Computed values

Within PBE0-D3(BJ), the gas-phase reaction GaMe2(NCO) → GaMe2 + NCO is found to have a Ga-N bond length to the leaving ligand in the reactant of 1.858 angstrom, a total Mayer-Wiberg bond order to the leaving ligand of 0.77, a relaxed force constant of the dissociating bond of 256 N/m, a net Bader charge on the leaving group in the reactant of -0.70 e and a vertical bond dissociation energy, electronic energy only of 470 kJ/mol.
the gas-phase reaction Ga(NH2)(NMe2)2 → Ga(NMe2)2 + NH2 was studied in PBE0-D3(BJ), where its Ga-N bond length to the leaving ligand in the reactant equals 1.819 angstrom, its total Mayer-Wiberg bond order to the leaving ligand equals 0.96, its relaxed force constant of the dissociating bond equals 298 N/m, its net Bader charge on the leaving group in the reactant equals -0.57 e and its vertical bond dissociation energy, electronic energy only equals 378 kJ/mol.
the gas-phase reaction GaMe2(NH2) → GaMe2 + NH2 was studied in PBE0-D3(BJ), where its Ga-N bond length to the leaving ligand in the reactant equals 1.816 angstrom, its total Mayer-Wiberg bond order to the leaving ligand equals 1.05, its relaxed force constant of the dissociating bond equals 359 N/m, its net Bader charge on the leaving group in the reactant equals -0.58 e and its vertical bond dissociation energy, electronic energy only equals 402 kJ/mol.
Within PBE0-D3(BJ), the gas-phase reaction Ga(NCO)3 → Ga(NCO)2 + NCO is found to have a Ga-N bond length to the leaving ligand in the reactant of 1.798 angstrom, a total Mayer-Wiberg bond order to the leaving ligand of 0.83, a relaxed force constant of the dissociating bond of 341 N/m, a net Bader charge on the leaving group in the reactant of -0.62 e and a vertical bond dissociation energy, electronic energy only of 428 kJ/mol.
the gas-phase reaction Ga(NEt2) → Ga + NEt2 was studied in PBE0-D3(BJ), where its Ga-N bond length to the leaving ligand in the reactant equals 1.894 angstrom, its total Mayer-Wiberg bond order to the leaving ligand equals 1.05, its relaxed force constant of the dissociating bond equals 251 N/m, its net Bader charge on the leaving group in the reactant equals -0.57 e and its vertical bond dissociation energy, electronic energy only equals 303 kJ/mol.